Calculated properties

When CsCl-type zirconium cobalt is calculated with DFT (PBEsol), the spin moment of Zr is 0.00 μB and the spin moment of Co is 0.00 μB.
We ran r2SCAN+D3 on C15 ZrCo2 in Fd-3m and found that its spin moment of Zr is 0.33 μB and its spin moment of Co is 1.36 μB.
We ran r2SCAN+D3 on cubic Al1 Zr3 in Pm-3m and found that its spin moment of Zr is 0.00 μB.